{"formula": "wurtzite CdSe", "sg": "P63mc", "case": "+0.8% biaxial strain in the (11-20) plane", "xc": "PBE+D3(BJ)", "E_strained − E_unstrained [meV per atom]": 0.758, "average in-plane stress (σxx + σyy)/2 (tensile > 0) [GPa]": 0.531}